compound	symmetry	theory	remark	ΔE (vs. P4/mmm phase) [meV/atom]
silver antimony ditelluride (AgSbTe2)	R-3m	r2SCAN+rVV10	doubtful: it includes the strain energy of another functional's geometry	-57.66
CdZnO2	R-3m	MACE-MPA-0 (machine-learned potential)	-	-63.56
NbZrPb2O6	P4mm	SevenNet-0 (machine-learned potential)	-	-13.21
TiSnPb2O6	Fm-3m	PBEsol+U	doubtful: it includes the strain energy of another functional's geometry	-17.59